UHfZr2N4 (R3m) / DFT (LDA) / TDDFT absorption depth at 30.4 nm: 7.7 nm / TDDFT absorption depth at 58.4 nm: 8.5 nm / R(30.4 nm) from TDDFT: 4.36 % / R(58.4 nm) from TDDFT: 11.9 %
RhIr (Fd-3m) / DFT-r2SCAN / TDDFT absorption depth at 30.4 nm: 13.6 nm / TDDFT absorption depth at 58.4 nm: 3.7 nm / R(30.4 nm) from TDDFT: 2.67 % / R(58.4 nm) from TDDFT: 26.7 %
BeHSCl (Cc) / DFT (LDA) / TDDFT absorption depth at 30.4 nm: 293.6 nm / TDDFT absorption depth at 58.4 nm: 13.5 nm / R(30.4 nm) from TDDFT: 0.28 % / R(58.4 nm) from TDDFT: 10.6 % / attenuation length at λ = 30.4 nm normalized to its value at λ = 58.4 nm: 21.7
CsAlS2 (C2/c) / DFT (LDA) / TDDFT absorption depth at 30.4 nm: 198.7 nm / TDDFT absorption depth at 58.4 nm: 15.7 nm / R(30.4 nm) from TDDFT: 0.24 % / R(58.4 nm) from TDDFT: 7.1 % / attenuation length at λ = 30.4 nm normalized to its value at λ = 58.4 nm: 12.7